{"compound": "YbIn₂Sn", "space_group": "P4/mmm", "method": "DFT-r2SCAN", "computed band-gap energy [eV]": 0.00}